At the DFT (r2SCAN) level, monoclinic Ba2N2F in #15 shows a 1D u_rms(Ba) at 298 K of 0.105 angstrom, a 1D u_rms(N) at 298 K of 0.107 angstrom and a 1D u_rms(F) at 298 K of 0.145 angstrom.